r²SCAN+rVV10 run on initially bare NiSi(010), in the setting Pnma, whose b is the shortest axis, after adsorbing 0.9 O per nm², 1.13 nm² cell (remark: a rebuilt layer, which a real surface needn't reach; from a provisional projection; the starting surface has a lower form) finished: O-Si ICOHP (avg.), added O attached to 2 Si = -7.43 eV, mean oxygen–silicon bond order (ICOBI) for added oxygen bound to 2 Si = 0.71